Compound, Space group, Theory, Largest lasting magnetic moment of any d shell in the paramagnetic regime [μ_B], max. d-shell μ_inst [μ_B]
MnHfGe, P-62m, PBEsol+DMFT, 2.305, 2.875